- rhombohedral PdCu$_6$ in R$\bar{3}$m, #166, neutral palladium on the copper site (site 3 of 3), 28-site supercell: MGGAC average DOS within approximately ±0.4 eV of the Fermi level 0.293 states/eV per atom
- Ta$_4$PtNi, film, in (101) orientation,, ~8 Å thick: HSE06 hybrid DFT calculated energy gap 0.00 eV
- orthorhombic LaCo$_2$GeN in Cmcm, #63: HSEsol average DOS within approximately ±0.4 eV of the Fermi level 0.275 states/eV per atom, spin polarization ratio near the Fermi energy 1.74 %, max. atomic spin moment m$_s$ 1.870 Bohr magnetons
- orthorhombic YGe$_3$ (1 1 0) surface in Cmcm, #63, thickness t = 3.9 Å: MACE-MPA-0 (machine-learned potential) γ$_{surf}$ 0.98 J/m2
- monoclinic Ca$_3$Pd$_4$Sn$_2$ in C2/m, #12: vdW-DF2 (remark: doubtful: it includes the strain energy of another functional's geometry) formation energy from the elements -0.70 eV atom⁻¹
- tetragonal Rb$_2$GeCl$_4$Br$_2$ in I4/mmm, #139: vdW-DF2 calculated largest eigenvalue gap in the neighborhood of the Fermi level 2.565 eV, calculated gap between the highest occupied and lowest unoccupied levels 1.212 eV
- hexagonal VPd$_3$ (0001) surface in P6$_3$/mmc, #194, thickness t = 6.6 Å: HSE06 hybrid DFT (remark: doubtful: the cells may be in different spin or electronic states, so their differences needn't come from the stated change) net magnetization 0.52 μ_B/atom
- Sc3C in R-3m, (11-20) surface, 8.2 Å film: DFT (PBEsol) γ$_{surf}$ 1.63 J/m2